First-principles data

crystal & space group & system & functional & remark & result \\
\hline
trigonal Ti4HfTe10 & No. 164 & neutral Ti vacancy (site 1 of 2), supercell size: 45 atoms, reference: pure elements & r2SCAN+D3(BJ)-ATM & doubtful: it includes the strain energy of another functional's geometry & ΔE_f 4.3 eV \\
monoclinic Ga4Ag2Sc3 & No. 12 & (001) surface plane, film thickness 7.3 Å & r2SCAN+rVV10 & - & surface energy 1.4 J/m^2 \\
ZrCuAl & P-6m2 & (11-20) surface, 6.3 Å film & r²SCAN & - & E_vac − E_F 4.2 eV \\
triclinic Ga3Zn8Sr3 & No. 2 & neutral Zn self-interstitial, supercell size: 28 atoms, reference: pure elements & HSE06 & doubtful: it includes the strain energy of another functional's geometry & ΔE_f 0.3 eV \\